r²SCAN+rVV10 predicts that a (100) slab of KAcRh4As4 (potassium actinium rhodium arsenide) (#65) has a γ_surf of 0.8 J/m^2.
r2SCAN predicts that a HfOS(111) slab (#198) has a γ_surf of 0.9 J/m^2.
r2SCAN predicts that a (010) slab of KNb2O4 (potassium niobium oxide) (#25) has a γ_surf of 0.6 J/m^2.
r²SCAN+rVV10 predicts that an intermetallic YPd2Bi(100) slab (#225) has a γ_surf of 1.3 J/m^2.